Within HSE06 + spin-orbit coupling, conduction-band electrons in rhombohedral MgZrO<sub>3</sub> (magnesium zirconate) (space group R3c, No. 161) is found to have a S (600 K, doping 1e+18 cm⁻³) of -825 uV/K, a S (600 K, doping 1e+19 cm⁻³) of -626 uV/K, a S (600 K, doping 1e+20 cm⁻³) of -428 uV/K and a S (600 K, doping 1e+21 cm⁻³) of -232 uV/K. orthorhombic ordered ZrSe<sub>1.5</sub>S<sub>0.5</sub> (space group Pmn2<sub>1</sub>, No. 31) (for T = 600 K) was studied in r2SCAN+rVV10, where its κ<sub>L</sub> along a equals 4.4 W/(m·K), its b-direction phonon thermal conductivity k<sub>ph</sub> equals 4.0 W/(m·K) and its c-axis phonon thermal conductivity k<sub>ph</sub> equals 0.81 W/(m·K).